DFT results

When a neutral scandium monovacancy (V_Sc) in Sc2AgGa in Fm-3m, cubic (32 atoms per supercell, pure elements as reference) is calculated with r2SCAN, the defect formation enthalpy ΔHf is 2.2 eV. When Mg2Zn3SSe4 in Cm is calculated with HSEsol, the theoretical electronic band gap is 2.7 eV. We ran MS-PBEl on a neutral phosphorus monovacancy (V_P) (site 2 of 4) in Cu4GaP10 in R3m, rhombohedral (30 atoms per supercell, pure elements as reference) (remark: doubtful: it includes the strain energy of another functional's geometry) and found that its defect formation enthalpy ΔHf is 1.3 eV. When Na substituting for Pb (site 4 of 4) in Pb7STe6 in C2/m (1 in 21) is calculated with LDA, the theoretical largest spacing between adjacent energy levels near the Fermi level is 0.714 eV and the theoretical E_LUMO − E_HOMO is 0.000 eV.